| Crystal | Symmetry | System | Functional | Result |
|---|---|---|---|---|
| GdPtP (0001) | P-6m2, hexagonal | half a plane of Gd termination above PtP | DFT (r2SCAN) | shift of the outer Gd atoms toward the vacuum, relative to the slab midplane -0.39 Å |
| Cu2CoSnS4 (0 0 1) | I-42m, tetragonal | half a plane of Cu termination above 2 S | DFT (r2SCAN) | shift of the outer Cu atoms toward the vacuum, relative to the slab midplane -1.06 Å |
| alpha-Co2SiO4 (1 0 0) | - | Co termination above 2 O | r²SCAN+U | shift of the outer Co atoms toward the vacuum, relative to the slab midplane -0.41 Å |
| Nb5Mn4P4 (1 0 0) | I4/m, tetragonal | half a plane of Nb termination above half a plane of P, half a plane of Nb and Nb | DFT (r2SCAN) | shift of the outer Nb atoms toward the vacuum, relative to the slab midplane -0.30 Å |
| Ba3Fe2PtO9 (10-10) | P63mc, hexagonal | half a plane of Ba2Fe2 termination above O | DFT (r2SCAN) | shift of the outer Ba atoms toward the vacuum, relative to the slab midplane -0.13 Å; shift of the outer Fe atoms toward the vacuum, relative to the slab midplane -0.43 Å |
| Zr2NbZn (0 0 1) | P4/mmm, tetragonal | half a plane of Zn termination above Zr | DFT (r2SCAN) | shift of the outer Zn atoms toward the vacuum, relative to the slab midplane -0.25 Å |
| Gd5Ru2O12 (1 1 -2) | C2/m, monoclinic | O termination above RuO4 | DFT (r2SCAN) | shift of the outer O atoms toward the vacuum, relative to the slab midplane -0.04 Å |
| BaPd (0 1 0) | Cmcm, orthorhombic | Ba termination above Pd | DFT (r2SCAN) | shift of the outer Ba atoms toward the vacuum, relative to the slab midplane 0.05 Å |
| Ba2CaV2O8 (01-12) | R-3m, rhombohedral | O termination above Ba | DFT (r2SCAN) | shift of the outer O atoms toward the vacuum, relative to the slab midplane -0.01 Å |
| Mn7Pd9 (1 0 1) | I4/mmm, tetragonal | half a plane of Mn2Pd2 termination above 2 Pd | DFT (r2SCAN) | shift of the outer Pd atoms toward the vacuum, relative to the slab midplane -0.19 Å; shift of the outer Mn atoms toward the vacuum, relative to the slab midplane -0.14 Å |
| B33 HfPt (0 1 0) | - | Hf termination above Pt | DFT (r2SCAN) | shift of the outer Hf atoms toward the vacuum, relative to the slab midplane -0.13 Å |
| FeAl2 | Fddd | (010) surface, ending in Al over Fe | DFT (r2SCAN) | shift of the outer Al atoms toward the vacuum, relative to the slab midplane 0.00 Å |